Computed values

Within HSE06, CsTlSb (P-1) is found to have a calculated minimum direct band gap of 0.15 eV, a calculated E$_{gap}$ with SO coupling of 0.21 eV and a calculated SOC-corrected minimum direct gap of 0.21 eV. MgAl$_{2}$Te$_{4}$ (R-3m) was studied in HSE06, where its calculated minimum direct band gap equals 1.46 eV, its calculated E$_{gap}$ with SO coupling equals 1.15 eV and its calculated SOC-corrected minimum direct gap equals 1.17 eV.